Calculated properties

cubic tantalum metal (space group Im-3m), random distribution of interstitial boron, 6.0 per 100 lattice sites
functional: r2SCAN on PBEsol geometries
density of states at the Fermi level: 1.0 states/(eV atom)

Hf0.5Zr0.5O2 (polar orthorhombic Pca2₁) doped with La on 6.25% of the cation sublattice and charge-balanced by vacancies on 1.56% of O sites, (001) film at 0% biaxial strain, one quasi-random Hf15Zr15La2O63 cell, uniform polarization reversal through the tetragonal structure
functional: DFT-LDA
remark: not checked against measurements; the tetragonal structure is distorted
barrier height for polarization switching: 50.4 meV per formula unit
E_reversed − E_initial (dopants fixed in place): 37.9 meV per formula unit
spontaneous polarization P_s (half the switched charge along c): 48.1 μC/cm2

loss of H⁻ from gaseous InH3⁻ to give InH2
functional: ωB97M-V//ωB97X-D3(BJ)
remark: not checked against measurements
0 K dissociation energy: 2.81 eV

monoclinic (P21/c) ZrO2 with La on 12.5% of the cation sites and F on 6.25% of the anion sites, stress-free, one quasi-random Zr28La4O60F4 cell
functional: r2SCAN+rVV10
⟨Z*⟩ of La: 4.35 e
⟨Z*⟩ of Zr: 5.23 e
⟨Z*⟩ of O: -2.63 e
⟨Z*⟩ of F: -1.56 e